{"formula": "SnFe3", "sg": "P63/mmc", "case": "+1% uniaxial strain parallel to [1-100]", "xc": "HISS", "density of states N(E) averaged over approximately EF ± 0.2 eV [states/eV per atom]": 0.266, "spin polarization P close to the Fermi level [%]": -16.65}
{"formula": "Ni2PtFe2Mn", "sg": "C2/m", "xc": "PBEsol+SOC", "density of states N(E) averaged over approximately EF ± 0.2 eV [states/eV per atom]": 0.948, "largest atomic spin magnetic moment [μB]": 3.082, "magnitude of the largest atomic orbital magnetic moment [μB]": 0.058}
{"formula": "Ru4Ti3Mg", "sg": "R-3m", "case": "biaxially strained by +2% in the (0001) plane", "xc": "DFT-LDA", "density of states N(E) averaged over approximately EF ± 0.2 eV [states/eV per atom]": 0.642}
{"formula": "ZrSc2Pt3Hg3", "sg": "Amm2", "xc": "HSE06 hybrid DFT", "density of states N(E) averaged over approximately EF ± 0.2 eV [states/eV per atom]": 0.563}
{"formula": "In4NSb3", "sg": "R3m", "case": "at 3 GPa", "xc": "GGA-PBEsol", "density of states N(E) averaged over approximately EF ± 0.2 eV [states/eV per atom]": 0.208}
{"formula": "AuMgSrSi2", "sg": "I-4m2", "xc": "r2SCAN meta-GGA", "density of states N(E) averaged over approximately EF ± 0.2 eV [states/eV per atom]": 0.224, "polycrystalline shear modulus in the Voigt-Reuss-Hill approximation [GPa]": 52.93, "polycrystalline Young's modulus (Hill) [GPa]": 128.6, "second-order elastic constant C11 [GPa]": 137.3, "second-order elastic constant C12 [GPa]": 34.95, "second-order elastic constant C13 [GPa]": 44.64}
{"formula": "In2PtCo2Pd", "sg": "P3m1", "xc": "r2SCAN meta-GGA", "remark": "doubtful: the cells may differ in a second way, such as a distortion that only some of them made, so their differences needn't come from the stated change", "density of states N(E) averaged over approximately EF ± 0.2 eV [states/eV per atom]": 0.493, "spin polarization P close to the Fermi level [%]": -28.00, "largest atomic spin magnetic moment [μB]": 1.874}
{"formula": "YScGa6", "sg": "P4/mmm", "xc": "r2SCAN meta-GGA", "density of states N(E) averaged over approximately EF ± 0.2 eV [states/eV per atom]": 0.381}
{"formula": "Sn2O", "sg": "P42/mnm", "xc": "GGA-PBEsol", "density of states N(E) averaged over approximately EF ± 0.2 eV [states/eV per atom]": 0.414}
{"formula": "Tl4BaSb2", "sg": "C2/m", "xc": "r2SCAN meta-GGA", "density of states N(E) averaged over approximately EF ± 0.2 eV [states/eV per atom]": 0.347}
{"formula": "Sn2ReMnNd2", "sg": "P-4m2", "xc": "GGA-PBEsol", "remark": "doubtful", "density of states N(E) averaged over approximately EF ± 0.2 eV [states/eV per atom]": 2.381, "spin polarization P close to the Fermi level [%]": 67.07, "largest atomic spin magnetic moment [μB]": 3.120}
{"formula": "Cr2Y2B3", "sg": "C2/m", "case": "using the Y2Cr2C3 cell parameters", "xc": "r2SCAN meta-GGA", "density of states N(E) averaged over approximately EF ± 0.2 eV [states/eV per atom]": 0.672}
{"formula": "CrPt", "sg": "Pmma", "case": "on the lattice of VPt", "xc": "GGA-PBEsol", "density of states N(E) averaged over approximately EF ± 0.2 eV [states/eV per atom]": 1.027, "mean Fermi velocity ⟨vF⟩ [10⁵ m/s]": 2.579, "polycrystalline shear modulus in the Voigt-Reuss-Hill approximation [GPa]": 122.8, "polycrystalline Young's modulus (Hill) [GPa]": 311.3, "Hill-averaged Poisson ratio": 0.267, "longitudinal sound velocity vl (polycrystalline) [km/s]": 5.094}
{"formula": "TiVB2", "sg": "Pmc21", "case": "at 5 GPa", "xc": "GGA-PBEsol", "density of states N(E) averaged over approximately EF ± 0.2 eV [states/eV per atom]": 0.421}
{"formula": "Al4Ni2CoW", "sg": "P4/mmm", "xc": "MS-B86bl", "density of states N(E) averaged over approximately EF ± 0.2 eV [states/eV per atom]": 0.400, "spin polarization P close to the Fermi level [%]": -4.82, "largest atomic spin magnetic moment [μB]": 1.221}
{"formula": "Bi2CoZr3Hf3", "sg": "P-62m", "case": "(0001) biaxial strain, ε∥ = +1%, ε⊥ = 0", "xc": "MGGAC", "density of states N(E) averaged over approximately EF ± 0.2 eV [states/eV per atom]": 0.630}